crystal & space group & functional & mixing energy relative to CaGe2O5 and CaSi2O5 in the C2/c structure [meV atom⁻¹] \\
\hline
CaSiGeO5 & C2/c & AM05 & -36.84 \\